Relaxed structures from a DFT study of interstitial N in InAl3P4 (P-43m)

They can include metastable forms and reference structures, such as a clean host or a free molecule. Learned potentials proposed many of the starting structures, and made any amorphous part.

A periodic cell (Al36In12NP48, charge +2, atomic moments summing to 0.6 μB), relaxed in r2SCAN with forces of up to 0.22 eV/Å left:
97
Lattice="5.5794 11.1589 5.5794 5.5794 5.5794 -11.1589 -5.5794 11.1589 -5.5794" pbc="T T T"
Al 2.776 11.148 -13.925
P 1.413 15.265 -12.585
P 4.088 23.8 -12.568
Al 2.825 13.975 -11.17
In -0.003 16.825 -11.191
Al 2.776 19.529 -11.172
In 5.551 22.312 -11.156
Al 2.767 8.38 -11.126
In 5.523 11.259 -11.136
P 4.097 9.755 -9.716
P 1.488 12.582 -9.747
P 7.032 12.656 -9.685
P -1.458 15.289 -9.711
P 4.122 15.326 -9.701
P 1.455 18.22 -9.693
P 7.023 18.215 -9.7
P 4.109 20.848 -9.709
P 7.012 23.74 -9.68
Al 0.356 14.289 -8.682
Al 5.687 8.487 -8.522
Al 5.586 13.997 -8.362
Al 2.827 16.808 -8.358
Al 8.35 16.757 -8.368
Al 5.573 19.544 -8.361
Al 2.777 22.303 -8.374
Al 5.572 25.075 -8.361
Al 2.777 5.614 -8.34
Al -0.027 8.393 -8.349
Al 2.804 11.184 -8.335
Al 8.354 11.227 -8.317
P 4.206 7.108 -7.154
P 7.042 9.728 -7.038
P 1.405 9.776 -7.038
P 4.135 12.647 -7.043
P 1.506 15.342 -6.984
P 7.027 15.321 -7.01
P 9.696 18.227 -7.021
P 4.121 18.252 -6.995
P 1.449 20.888 -7.011
P 7.021 20.863 -7.008
P 4.106 23.764 -7.041
P -2.187 12.35 -6.294
In 10.96 16.486 -5.755
Al 2.831 8.425 -5.654
In -0.002 5.572 -5.569
In 5.575 11.178 -5.584
Al 2.827 13.941 -5.559
Al 8.318 13.952 -5.552
In -0.012 16.813 -5.606
In 5.566 16.769 -5.557
In 5.527 22.306 -5.582
Al 2.786 25.077 -5.583
In -0.034 11.152 -5.479
Al 2.781 19.584 -5.534
Al -3.028 14.411 -5.431
P -3.661 11.973 -4.609
N -4.212 13.476 -4.255
P 1.535 7.041 -4.21
P -1.361 9.511 -4.113
P 4.123 9.726 -4.141
P 1.447 12.645 -4.119
P 7.019 12.611 -4.103
P 4.133 15.286 -4.112
P 9.653 15.257 -4.06
P -1.429 15.415 -4.071
P 1.47 18.188 -4.128
P 7.018 18.219 -4.089
P 4.086 20.942 -4.032
Al -0.013 2.826 -2.784
Al 2.827 5.658 -2.816
Al 0.113 8.282 -2.776
Al 5.586 8.418 -2.791
Al 2.794 11.171 -2.793
Al -0.019 13.963 -2.797
Al 5.581 13.954 -2.768
Al 2.777 16.714 -2.788
Al -0.071 19.442 -2.837
Al -2.606 10.883 -2.696
Al 2.62 22.279 -2.682
P 1.378 4.307 -1.537
P -1.468 7.07 -1.483
P 4.12 7.1 -1.468
P 1.464 9.717 -1.456
P -1.497 12.604 -1.507
P 1.426 15.284 -1.452
P 4.125 18.164 -1.469
P 1.399 20.67 -1.482
P 4.11 12.633 -1.448
P 7.048 15.285 -1.432
Al 2.786 8.406 0.016
In 0.004 11.183 -0.015
In 5.574 11.188 0.015
Al 2.773 13.963 0.001
Al 2.79 19.421 0.016
P 4.12 9.727 1.467
P 7.033 12.64 1.502
P 4.104 15.293 1.463

A periodic cell (Al36In12NP48, charge -1), relaxed in r2SCAN with forces of up to 0.29 eV/Å left:
97
Lattice="5.5794 11.1589 5.5794 5.5794 5.5794 -11.1589 -5.5794 11.1589 -5.5794" pbc="T T T"
Al 0.156 14.041 -14.162
Al 2.822 22.332 -13.913
P 1.475 15.298 -12.609
P 4.124 18.218 -12.606
P 4.17 23.773 -12.564
Al 2.791 13.952 -11.171
In -0.014 16.72 -11.169
In 5.579 16.755 -11.155
Al 2.761 8.351 -11.11
Al 2.749 19.497 -11.137
In 5.521 22.154 -11.149
P 4.131 9.71 -9.702
P 1.459 12.622 -9.717
P 7.054 12.622 -9.673
P -1.471 15.285 -9.705
P 4.131 15.284 -9.706
P 1.425 18.165 -9.69
P 7.039 18.199 -9.692
P 4.039 20.787 -9.658
P 6.812 23.292 -9.386
Al 2.757 5.604 -8.354
Al 5.589 8.375 -8.368
Al -2.757 11.222 -8.433
Al 2.784 11.162 -8.379
Al 0.01 13.965 -8.384
Al 5.582 13.959 -8.359
Al 2.788 16.73 -8.366
Al 8.373 16.748 -8.351
Al 0.007 19.535 -8.359
Al 5.569 19.51 -8.352
Al -0.063 8.394 -8.328
Al 2.808 22.36 -8.338
P 4.128 23.899 -7.099
P 4.124 7.05 -7.034
P 1.458 9.708 -7.038
P 7.039 9.711 -7.024
P -1.439 12.647 -7.044
P 4.112 12.629 -7.037
P 1.455 15.289 -7.025
P 7.038 15.288 -7.024
P 4.11 18.183 -7.021
P 9.683 18.228 -7.026
P 7.023 20.81 -6.987
P 1.46 20.876 -7.026
In 5.56 22.398 -5.669
In -0.041 5.639 -5.574
Al 2.797 8.38 -5.577
In 0.045 11.207 -5.594
In 5.583 11.181 -5.579
Al -2.779 13.952 -5.565
Al 2.806 13.976 -5.565
Al 8.385 13.966 -5.558
In 5.582 16.745 -5.565
In 0.005 16.756 -5.572
In 11.141 16.757 -5.588
Al 2.796 19.546 -5.568
Al -2.893 8.623 -5.541
P 4.152 20.905 -4.16
P 1.467 7.048 -4.117
P 4.136 9.713 -4.124
P -1.378 9.778 -4.118
P -4.116 12.614 -4.117
P 1.491 12.63 -4.12
P 7.035 12.63 -4.116
P -1.443 15.293 -4.113
P 4.122 15.313 -4.096
P 9.657 15.351 -4.126
P 1.461 18.212 -4.112
P 6.984 18.213 -4.069
Al 0.037 2.766 -2.773
Al 2.793 5.582 -2.785
Al 0.016 8.387 -2.793
Al -2.765 11.163 -2.775
Al 2.801 11.157 -2.781
Al 0.014 13.94 -2.796
Al 5.582 13.966 -2.78
Al 2.782 16.771 -2.751
Al 0.021 19.549 -2.764
Al -2.681 5.432 -2.707
P 1.453 21.004 -1.558
P -1.434 7.041 -1.461
P 4.135 12.611 -1.453
P 1.473 15.247 -1.475
P 1.468 4.129 -1.437
P 4.119 7.05 -1.449
P 1.463 9.713 -1.44
P 6.995 15.331 -1.442
P 4.011 18.277 -1.365
In 0.017 5.597 0.016
Al 2.793 8.378 0.019
In 5.582 11.156 0.017
Al 2.805 13.937 0.01
Al 8.352 13.971 -0.033
N 1.381 19.328 1.189
P 7.047 12.642 1.431
P 4.123 9.706 1.477
P 4.196 15.227 1.452

A periodic cell (Al18In6NP24, charge -1), relaxed in r2SCAN with forces of up to 0.63 eV/Å left:
49
Lattice="-5.5794 -5.5794 5.5794 -5.5794 5.5794 5.5794 -5.5794 0 -11.1589" pbc="T T T"
P -7.145 1.492 -6.936
Al -8.311 -2.691 -5.738
In -11.132 -0.01 -5.58
In -5.645 0.002 -5.58
Al -8.404 2.864 -5.503
P -9.453 -4.324 -4.618
P -12.5 -1.542 -4.109
P -7.09 -1.45 -4.098
P -9.718 1.475 -4.117
N -9.854 -4.08 -2.944
Al -5.602 -2.769 -2.767
Al -13.886 -0.039 -2.826
Al -8.413 0.022 -2.758
Al -2.82 0.024 -2.847
Al -11.139 2.828 -2.813
Al -11.105 -2.849 -2.552
P -4.113 -1.435 -1.471
P -12.576 1.477 -1.535
P -7.046 1.47 -1.457
P -7.025 -4.081 -1.41
P -9.737 4.115 -1.408
P -9.744 -1.333 -1.337
Al -8.386 -2.741 0.005
In -5.587 0.004 -0.031
Al -8.392 2.788 0.006
In -11.263 0.062 0.099
P -9.745 -4.104 1.427
P -1.434 -1.389 1.43
P -4.124 1.481 1.38
P -7.037 4.13 1.44
P -7.024 -1.428 1.458
P -9.719 1.49 1.494
P -12.693 -1.385 1.58
Al -2.783 0.092 2.744
Al -5.571 2.773 2.747
Al -11.18 -2.765 2.777
Al -5.547 -2.779 2.751
Al -8.37 0.023 2.794
Al -14.14 0.189 2.884
P -7.067 -4.097 4.025
P -4.11 -1.375 4.023
P -4.108 4.085 4.046
P -9.688 -1.444 4.119
P -7.02 1.464 4.131
In -5.627 5.552 5.403
Al -8.329 -2.774 5.552
In -11.153 0.013 5.564
Al -8.35 2.822 5.576
P -9.659 1.439 7.016

A periodic cell (Al18In6NP24, atomic moments summing to 0.5 μB), relaxed in r2SCAN with forces of up to 0.35 eV/Å left:
49
Lattice="-5.5794 -5.5794 5.5794 -5.5794 5.5794 5.5794 -5.5794 0 -11.1589" pbc="T T T"
P -7.067 1.418 -6.977
N -9.449 -1.477 -6.012
In -5.61 -0.046 -5.517
Al -8.369 2.79 -5.531
In -11.041 -0.047 -5.367
Al -8.395 -2.75 -5.292
P -12.621 -1.471 -4.07
P -12.552 4.135 -4.128
P -9.718 -4.194 -3.983
P -9.671 1.51 -4.002
P -6.954 -1.467 -3.94
Al -2.762 -0.001 -2.775
Al -11.189 -2.821 -2.722
Al -13.931 0.025 -2.732
Al -8.338 0.013 -2.71
Al -11.174 2.823 -2.69
P -7.017 -4.153 -1.408
P -15.248 -1.464 -1.433
P -4.032 -1.483 -1.411
P -9.753 -1.429 -1.442
P -12.694 1.543 -1.355
P -7.001 1.479 -1.412
P -9.688 4.106 -1.363
Al -8.422 -2.801 -0.036
In -16.675 0.015 0.004
In -11.185 0.045 0.04
In -5.53 -0.013 -0.019
Al -8.34 2.781 0.064
P -4.097 1.561 1.336
P -7.079 -1.456 1.351
P -9.698 -4.146 1.465
P -12.605 -1.456 1.487
P -9.67 1.449 1.501
P -6.997 4.114 1.502
Al -5.678 -2.877 2.591
Al -2.734 0.15 2.605
Al -11.137 -2.799 2.788
Al -8.301 -0.001 2.782
Al -5.526 2.774 2.808
Al -13.935 -0.049 2.872
Al -11.087 2.757 2.891
P -4.314 -1.262 3.582
P -6.989 -4.118 4.119
P -9.667 -1.437 4.067
P -6.902 1.37 4.168
Al -8.325 -2.717 5.509
In -11.125 -0.059 5.578
Al -8.271 2.75 5.59
P -9.656 1.407 6.996

A periodic cell (Al18In6NP24, charge +2, atomic moments summing to 0.6 μB), relaxed in r2SCAN with forces of up to 0.21 eV/Å left:
49
Lattice="-5.5794 -5.5794 5.5794 -5.5794 5.5794 5.5794 -5.5794 0 -11.1589" pbc="T T T"
P -7.587 1.582 -7.617
In -11.047 0.053 -5.679
Al -8.454 2.814 -5.659
Al -8.391 -2.914 -5.572
In -5.449 -0.244 -5.492
P -7.095 -1.51 -4.154
P -9.616 1.413 -4.153
P -9.75 -4.176 -4.108
Al -11.213 -2.76 -2.917
Al -8.345 -0.041 -2.768
Al -2.863 -0.026 -2.834
Al -11.123 2.663 -2.828
Al -5.616 2.75 -2.815
P -7.07 -4.171 -1.53
P -9.752 -1.505 -1.508
P -4.121 -1.537 -1.528
P -12.598 1.419 -1.459
P -9.68 4.041 -1.538
P -6.961 1.39 -1.397
Al -8.398 -2.833 -0.094
In -5.54 -0.178 0.018
In -11.157 -0.053 -0.024
In -0.105 0.044 0.04
Al -8.357 2.734 -0.012
P -9.754 -4.125 1.384
P -12.628 -1.523 1.388
P -7.086 -1.548 1.42
P -9.712 1.419 1.407
P -7.064 4.155 1.396
N -4.044 0.407 1.509
P -3.641 1.936 1.914
Al -2.912 -0.562 2.645
Al -5.658 -2.901 2.749
Al -13.957 -0.059 2.724
Al -8.373 -0.034 2.705
Al -11.172 2.725 2.74
Al -5.689 3.014 2.907
P -6.989 1.399 4.013
P -7.139 -4.164 4.114
P -9.743 -1.446 4.06
P -4.219 -1.683 4.174
Al -8.233 -2.566 5.449
In -11.181 0.01 5.518
Al -8.367 2.678 5.47
P -6.955 3.9 6.919
P -6.977 -1.295 6.959
P -9.731 1.439 6.971
Al -8.379 0.059 8.332
P -9.743 -1.304 9.735

A periodic cell (Al18In6NP24, charge +2, atomic moments summing to 0.6 μB), relaxed in r2SCAN with forces of up to 0.46 eV/Å left:
49
Lattice="-5.5794 -5.5794 5.5794 -5.5794 5.5794 5.5794 -5.5794 0 -11.1589" pbc="T T T"
Al -8.358 0.015 -8.367
P -7.031 1.457 -7.031
In -5.523 0.032 -5.619
Al -8.328 2.815 -5.605
Al -8.627 -2.566 -5.362
P -6.97 -1.436 -4.158
P -9.61 1.459 -4.159
P -9.769 -4.137 -4.076
P -12.584 4.067 -4.023
Al -11.198 -2.773 -2.756
Al -5.532 -2.755 -2.788
Al -8.285 0.028 -2.816
Al -2.789 0.013 -2.797
Al -10.939 2.821 -2.774
N -11.81 1.611 -1.618
P -6.983 -4.064 -1.46
P -9.647 -1.45 -1.534
P -6.992 1.508 -1.498
P -9.583 4.205 -1.463
P -4.09 -1.44 -1.44
P -13.36 1.367 -1.444
In -10.949 0.054 -0.056
Al -8.344 -2.765 -0.004
In -5.566 0.027 -0.033
In -0.065 -0.019 0.043
Al -8.292 2.841 -0.027
P -12.577 -1.329 1.339
P -9.68 -4.095 1.437
P -7.026 -1.422 1.437
P -9.642 1.533 1.438
P -4.122 1.454 1.455
P -7.007 4.152 1.466
Al -11.14 -2.729 2.724
Al -5.647 -2.768 2.821
Al -8.371 0.002 2.773
Al -13.871 0.07 2.771
Al -5.634 2.73 2.772
P -7.049 -4.137 4.142
P -9.698 -1.433 4.107
P -4.18 -1.399 4.117
P -7.083 1.451 4.129
P -4.246 4.029 4.18
Al -8.394 -2.804 5.553
In -11.162 -0.001 5.559
In -5.61 0.093 5.609
Al -8.338 2.816 5.604
P -7.028 -1.468 7.001
P -9.689 1.502 7.099
Al -8.661 -0.327 8.186

A periodic cell (Al18In6NP24, charge +3), relaxed in HSE06 with forces of up to 0.37 eV/Å left:
49
Lattice="-5.5794 -5.5794 5.5794 -5.5794 5.5794 5.5794 -5.5794 0 -11.1589" pbc="T T T"
P -7.132 -1.526 -9.596
Al -8.372 0.131 -8.363
P -6.871 1.523 -7.191
Al -8.246 2.72 -5.656
In -5.587 0.098 -5.582
Al -8.62 -2.267 -5.444
N -9.762 -3.317 -4.298
P -9.63 1.427 -4.213
P -12.64 -1.327 -4.059
P -7.013 -1.305 -4.063
Al -10.78 3.098 -3.135
Al -11.02 -2.668 -2.978
Al -5.584 -2.751 -2.802
Al -2.811 0.012 -2.769
Al -8.327 0.106 -2.705
Al -5.479 2.707 -2.706
P -7.07 -4.098 -1.511
P -9.706 -1.386 -1.488
P -4.151 -1.429 -1.432
P -7.004 1.499 -1.377
P -9.716 4.108 -1.36
P -13.289 1.269 -0.733
Al -8.396 -2.758 -0.016
In -5.59 -0.003 0.045
In -11.155 -0.037 0.077
Al -8.338 2.769 0.076
P -14.66 0.838 0.928
P -4.132 1.502 1.443
P -9.657 -4.124 1.451
P -12.494 -1.636 1.466
P -7.075 -1.448 1.454
P -9.741 1.474 1.462
P -7.046 4.167 1.483
Al -5.62 -2.74 2.796
Al -8.416 -0.004 2.778
Al -5.655 2.745 2.76
Al -13.671 -0.332 2.987
P -4.238 -1.247 4.044
P -7.142 1.504 4.09
P -7.077 -4.047 4.163
P -9.71 -1.419 4.153
P -4.165 4.007 4.155
In -5.913 5.315 5.365
Al -8.394 -2.691 5.646
In -11.181 0.015 5.588
In -5.713 0.119 5.556
Al -8.46 2.76 5.574
P -9.759 1.474 7.086
Al -8.533 -0.011 8.454

A periodic cell (Al18In6NP24, charge +2, net moment 1 μB), relaxed in HSE06 with forces of up to 0.39 eV/Å left:
49
Lattice="-5.5794 -5.5794 5.5794 -5.5794 5.5794 5.5794 -5.5794 0 -11.1589" pbc="T T T"
P -7.12 -1.532 -9.607
Al -8.36 0.116 -8.37
P -6.869 1.52 -7.194
Al -8.257 2.719 -5.669
In -5.568 0.099 -5.59
Al -8.618 -2.298 -5.413
N -9.798 -3.24 -4.254
P -9.636 1.426 -4.205
P -6.996 -1.302 -4.069
P -12.664 -1.303 -4.042
Al -10.785 3.099 -3.119
Al -11.033 -2.627 -2.961
Al -5.587 -2.754 -2.795
Al -2.771 0.012 -2.756
Al -8.322 0.101 -2.707
Al -5.483 2.712 -2.728
P -7.063 -4.088 -1.486
P -9.722 -1.352 -1.461
P -4.131 -1.441 -1.447
P -6.99 1.493 -1.381
P -9.681 4.143 -1.387
P -13.359 1.21 -0.704
Al -8.4 -2.744 -0.011
In -5.582 -0.029 0.027
In -11.198 0.003 0.082
Al -8.34 2.778 0.053
P -14.81 0.826 0.971
P -4.122 1.472 1.417
P -9.638 -4.132 1.46
P -12.501 -1.637 1.46
P -7.068 -1.451 1.465
P -9.737 1.487 1.459
P -7.039 4.153 1.47
Al -5.644 2.713 2.727
Al -5.611 -2.747 2.812
Al -8.428 -0.008 2.774
Al -13.704 -0.233 2.888
P -4.218 -1.257 4.058
P -7.141 1.49 4.076
P -4.176 3.941 4.093
P -7.04 -4.074 4.193
P -9.708 -1.434 4.154
In -5.786 5.316 5.409
Al -8.373 -2.701 5.646
In -11.183 0.023 5.581
In -5.711 0.108 5.557
Al -8.44 2.759 5.573
P -9.759 1.484 7.075
Al -8.57 -0.002 8.477

A periodic cell (Al18In6NP24, charge +1), relaxed in HSE06 with forces of up to 0.15 eV/Å left:
49
Lattice="-5.5794 -5.5794 5.5794 -5.5794 5.5794 5.5794 -5.5794 0 -11.1589" pbc="T T T"
P -7.007 -1.431 -9.704
P -7.001 1.465 -7.099
Al -8.384 2.721 -5.659
Al -8.324 -2.634 -5.628
In -5.511 0.107 -5.606
In -10.993 -5.521 -5.406
P -6.995 -1.322 -4.166
P -9.719 1.47 -4.144
P -9.518 -3.824 -3.939
N -8.366 -4.457 -2.79
Al -5.537 -2.622 -2.83
Al -8.371 0.054 -2.79
Al -11.241 2.71 -2.807
Al -5.503 2.713 -2.773
Al -11.209 -2.626 -2.749
Al -2.686 0.039 -2.728
P -7.221 -3.821 -1.635
P -12.73 1.458 -1.468
P -15.284 -1.412 -1.431
P -4.093 -1.37 -1.436
P -9.745 -1.327 -1.416
P -7.023 1.471 -1.436
P -9.828 3.925 -1.338
In -5.56 0.046 0.035
In -11.226 0.109 0.02
Al -8.419 -2.634 0.053
Al -8.358 2.721 0.079
P -12.491 -1.651 1.333
P -7.036 4.17 1.426
P -9.595 -4.122 1.471
P -7.024 -1.394 1.492
P -9.746 1.469 1.52
P -4.115 1.513 1.476
Al -5.58 -2.768 2.789
Al -13.954 -0.674 2.782
Al -8.386 0.026 2.822
Al -2.778 0.025 2.754
Al -5.584 2.85 2.789
P -9.733 -1.43 4.126
P -4.137 -1.396 4.087
P -7.051 1.511 4.104
P -6.925 -4.096 4.241
In -11.325 0.064 5.403
In -5.599 0.045 5.54
Al -8.373 -2.749 5.594
Al -8.368 2.834 5.564
P -9.812 1.484 6.918
P -7.068 -1.371 7.013
Al -8.474 0.039 8.307

A periodic cell (Al18In6NP24, net moment 1 μB), relaxed in HSE06 with forces of up to 0.42 eV/Å left:
49
Lattice="-5.5794 -5.5794 5.5794 -5.5794 5.5794 5.5794 -5.5794 0 -11.1589" pbc="T T T"
P -7.121 1.331 -7.054
Al -8.374 2.799 -5.675
Al -8.49 -2.768 -5.629
In -5.639 -0.072 -5.582
P -9.713 -4.213 -4.196
P -9.739 1.532 -4.223
P -7.114 -1.5 -4.128
P -4.169 1.343 -4.105
P -12.508 -1.531 -4.009
Al -8.242 0.219 -2.964
Al -5.62 -2.773 -2.761
Al -2.814 -0.05 -2.772
Al -11.189 2.814 -2.829
Al -11.068 -3.03 -2.661
P -12.711 1.541 -1.506
P -6.99 1.555 -1.482
P -9.723 4.122 -1.49
N -9.842 -2.458 -1.395
P -4.168 -1.464 -1.433
P -9.67 -0.803 -1.43
Al -8.565 -3.035 -0.17
In -5.658 -0.018 -0.021
Al -8.389 2.816 -0.02
In -11.325 0.24 0.112
P -7.21 -1.531 1.28
P -12.58 -1.505 1.392
P -4.164 1.425 1.42
P -9.706 1.535 1.503
P -7.046 4.109 1.451
Al -5.699 -2.81 2.684
Al -13.935 -0.063 2.715
Al -2.874 -0.063 2.743
Al -8.378 -0.025 2.735
Al -11.082 -2.765 2.772
Al -5.597 2.752 2.765
P -7.071 -4.141 4.102
P -9.638 -1.466 4.135
P -4.254 -1.481 4.053
P -12.599 1.356 4.072
P -7.055 1.419 4.1
Al -8.408 2.747 5.548
In -5.614 5.532 5.516
Al -8.322 -2.805 5.628
In -11.15 -0.051 5.563
In -5.621 -0.033 5.588
P -9.73 1.432 7.015
P -7.08 4.102 6.985
Al -8.365 -0.02 8.332
P -9.718 -1.463 9.634

A periodic cell (Al18In6NP24, charge -1), relaxed in HSE06 with forces of up to 0.24 eV/Å left:
49
Lattice="-5.5794 -5.5794 5.5794 -5.5794 5.5794 5.5794 -5.5794 0 -11.1589" pbc="T T T"
P -7.163 1.32 -7.073
Al -8.367 2.806 -5.672
Al -8.431 -2.794 -5.6
In -5.629 -0.023 -5.595
P -9.729 -4.229 -4.229
P -9.736 1.535 -4.23
P -12.548 -1.521 -4.054
P -7.093 -1.466 -4.135
Al -8.321 0.179 -2.913
Al -5.621 -2.766 -2.773
Al -2.84 -0.021 -2.783
Al -11.181 2.809 -2.826
Al -11.144 -3.042 -2.736
P -7.043 -4.169 -1.5
N -9.941 -2.572 -1.485
P -12.672 1.512 -1.5
P -7.012 1.547 -1.482
P -9.72 4.137 -1.493
P -4.18 -1.448 -1.431
P -9.428 -0.949 -1.249
Al -8.609 -2.894 -0.215
In -5.709 -0.041 -0.002
In -11.203 0.176 0.034
Al -8.395 2.815 -0.017
P -7.129 -1.581 1.391
P -12.574 -1.469 1.377
P -4.179 1.417 1.406
P -9.739 -4.178 1.456
P -9.696 1.535 1.514
P -7.06 4.129 1.452
Al -2.901 -0.076 2.744
Al -13.934 -0.03 2.712
Al -8.347 -0.034 2.732
Al -5.607 2.752 2.75
Al -11.113 -2.762 2.767
Al -5.649 -2.808 2.763
P -4.137 4.103 4.032
P -7.079 -4.15 4.113
P -4.209 -1.501 4.11
P -9.667 -1.444 4.124
P -7.061 1.437 4.108
In -5.616 5.509 5.496
Al -8.359 -2.8 5.604
In -11.178 -0.015 5.554
In -5.616 -0.023 5.58
Al -8.417 2.764 5.555
P -9.733 1.435 7.023
P -7.081 4.104 6.992
Al -8.363 -0.012 8.329

A periodic cell (Al18In6NP24, charge -3), relaxed in HSE06:
49
Lattice="-5.5794 -5.5794 5.5794 -5.5794 5.5794 5.5794 -5.5794 0 -11.1589" pbc="T T T"
P -7.088 1.423 -7.073
P -9.617 -1.577 -6.984
In -5.533 -0.021 -5.682
In -11.102 -0.094 -5.619
Al -8.393 2.717 -5.595
Al -8.072 -3.112 -5.262
P -9.941 -4.107 -4.13
P -7.056 -1.252 -4.138
P -9.754 1.439 -4.142
Al -11.243 -2.755 -2.772
Al -2.851 -0.065 -2.782
Al -8.42 0.028 -2.761
Al -5.605 2.716 -2.807
Al -11.144 2.832 -2.82
P -4.206 -1.578 -1.568
P -12.606 1.443 -1.631
P -9.613 4.183 -1.581
P -9.77 -1.429 -1.426
P -7.037 1.438 -1.426
P -7.084 -4.103 -1.263
In -5.559 -0.092 -0.067
In -0.078 -0.009 -0.044
Al -8.38 2.826 -0.05
Al -8.426 -2.747 0.052
In -11.289 0.107 0.106
P -12.622 -1.632 1.422
P -1.5 -1.468 1.413
N -12.603 1.383 1.406
P -9.555 1.444 1.428
P -4.155 1.416 1.424
P -9.721 -4.158 1.452
P -7.022 -1.455 1.483
P -7.035 4.103 1.467
Al -13.683 0.303 2.475
Al -11.519 2.464 2.455
Al -5.553 -2.772 2.81
Al -2.851 -0.064 2.79
Al -8.328 0.016 2.79
Al -5.59 2.76 2.784
P -7.082 -4.133 4.062
P -9.732 -1.457 4.092
P -4.132 4.121 4.107
P -7.006 1.431 4.166
Al -8.407 -2.815 5.543
Al -8.417 2.806 5.525
In -11.175 -0.013 5.603
P -7.091 -1.461 6.981
P -9.724 1.459 7.011
Al -8.385 0.01 8.307

A periodic cell (Al18In6NP24, charge -2, net moment 1 μB), relaxed in HSE06 with forces of up to 0.18 eV/Å left:
49
Lattice="-5.5794 -5.5794 5.5794 -5.5794 5.5794 5.5794 -5.5794 0 -11.1589" pbc="T T T"
P -7.085 1.424 -7.063
P -9.617 -1.579 -6.978
In -5.536 -0.02 -5.673
In -11.106 -0.084 -5.622
Al -8.396 2.741 -5.605
Al -8.113 -3.065 -5.334
P -9.911 -4.106 -4.128
P -7.06 -1.277 -4.133
P -9.748 1.454 -4.148
Al -11.246 -2.765 -2.776
Al -2.852 -0.065 -2.781
Al -8.414 0.045 -2.774
Al -5.599 2.741 -2.804
Al -11.142 2.833 -2.816
P -4.215 -1.58 -1.568
P -12.598 1.429 -1.6
P -9.621 4.186 -1.579
P -9.738 -1.453 -1.451
P -7.041 1.451 -1.436
P -7.081 -4.107 -1.275
In -5.564 -0.082 -0.07
Al -8.394 2.826 -0.057
In -11.22 0.045 0.027
In -0.071 -0.019 -0.036
Al -8.417 -2.759 0.066
P -12.615 -1.571 1.412
N -12.625 1.442 1.434
P -9.601 1.431 1.418
P -4.153 1.41 1.426
P -9.729 -4.157 1.458
P -7.019 -1.453 1.481
P -7.053 4.092 1.464
Al -13.71 0.274 2.515
Al -11.453 2.515 2.513
Al -5.556 -2.782 2.815
Al -2.848 -0.063 2.794
Al -8.342 0 2.792
Al -5.596 2.751 2.776
P -7.079 -4.143 4.073
P -9.731 -1.459 4.103
P -4.141 4.117 4.101
P -7.018 1.425 4.152
Al -8.42 2.793 5.525
Al -8.402 -2.822 5.551
In -11.178 -0.026 5.609
P -7.081 -1.461 6.984
P -9.724 1.453 7.018
P -7.084 4.102 7
Al -8.389 -0.005 8.312

A periodic cell (Al18In6NP24, charge +3), relaxed in DD-RSH-CAM with forces of up to 0.35 eV/Å left:
49
Lattice="-5.5794 -5.5794 5.5794 -5.5794 5.5794 5.5794 -5.5794 0 -11.1589" pbc="T T T"
P -7.138 -1.533 -9.585
Al -8.37 0.133 -8.36
P -6.868 1.527 -7.198
Al -8.242 2.721 -5.659
In -5.589 0.096 -5.584
Al -8.628 -2.267 -5.442
N -9.761 -3.319 -4.303
P -9.624 1.428 -4.214
P -12.64 -1.33 -4.053
P -7.018 -1.308 -4.061
Al -10.78 3.094 -3.133
Al -11.011 -2.674 -2.989
Al -5.584 -2.752 -2.805
Al -2.811 0.014 -2.768
Al -8.326 0.107 -2.705
Al -5.479 2.708 -2.707
P -7.074 -4.096 -1.516
P -9.702 -1.393 -1.495
P -4.149 -1.432 -1.435
P -7.006 1.502 -1.378
P -9.713 4.104 -1.359
P -13.295 1.274 -0.732
Al -8.397 -2.76 -0.017
In -5.589 -0.003 0.046
In -11.155 -0.035 0.068
Al -8.336 2.77 0.079
P -14.66 0.844 0.933
P -4.129 1.506 1.447
P -9.657 -4.124 1.453
P -12.494 -1.637 1.465
P -7.078 -1.452 1.456
P -9.738 1.475 1.462
P -7.046 4.169 1.488
Al -5.62 -2.741 2.797
Al -8.415 -0.004 2.777
Al -5.654 2.747 2.763
Al -13.674 -0.332 2.983
P -4.238 -1.248 4.041
P -9.707 -1.422 4.149
P -7.146 1.507 4.087
P -7.081 -4.043 4.163
P -4.161 4.007 4.157
In -5.915 5.318 5.375
Al -8.393 -2.688 5.648
In -11.181 0.015 5.585
In -5.716 0.12 5.557
Al -8.459 2.76 5.575
P -9.756 1.476 7.088
Al -8.533 -0.009 8.458

A periodic cell (Al18In6NP24, charge +2, net moment 1 μB), relaxed in DD-RSH-CAM with forces of up to 0.44 eV/Å left:
49
Lattice="-5.5794 -5.5794 5.5794 -5.5794 5.5794 5.5794 -5.5794 0 -11.1589" pbc="T T T"
P -7.124 -1.539 -9.598
Al -8.36 0.115 -8.37
P -6.869 1.522 -7.198
Al -8.256 2.721 -5.672
In -5.571 0.097 -5.59
Al -8.621 -2.3 -5.415
N -9.798 -3.239 -4.256
P -9.631 1.426 -4.205
P -7.003 -1.306 -4.065
P -12.665 -1.305 -4.039
Al -10.783 3.095 -3.117
Al -11.032 -2.63 -2.964
Al -5.587 -2.756 -2.796
Al -2.77 0.013 -2.756
Al -8.321 0.103 -2.705
Al -5.484 2.714 -2.73
P -7.064 -4.086 -1.487
P -9.716 -1.359 -1.467
P -4.128 -1.444 -1.451
P -6.991 1.496 -1.381
P -9.677 4.142 -1.388
P -13.363 1.212 -0.703
Al -8.4 -2.747 -0.01
In -5.581 -0.031 0.027
In -11.197 0.006 0.075
Al -8.339 2.779 0.054
P -14.811 0.83 0.974
P -4.12 1.472 1.419
P -9.638 -4.132 1.462
P -12.501 -1.636 1.459
P -7.071 -1.453 1.468
P -9.735 1.487 1.459
P -7.04 4.152 1.472
Al -5.643 2.714 2.728
Al -5.611 -2.748 2.812
Al -8.428 -0.009 2.774
Al -13.705 -0.229 2.886
P -4.217 -1.258 4.056
P -7.144 1.493 4.072
P -4.176 3.94 4.094
P -7.044 -4.07 4.19
P -9.706 -1.437 4.153
In -5.787 5.32 5.415
Al -8.373 -2.7 5.647
In -11.182 0.025 5.582
In -5.713 0.111 5.557
Al -8.439 2.76 5.572
P -9.754 1.486 7.078
Al -8.57 -0.003 8.481
